DFT results

B₄HfN₄Sn₇ (Cm) by DFT (PBEsol) (remark: doubtful: the cell and its end members may not have kept one structure) => mixing enthalpy with respect to Cmcm Hf₂BN and Cmcm Sn₂BN -5.284 meV/atom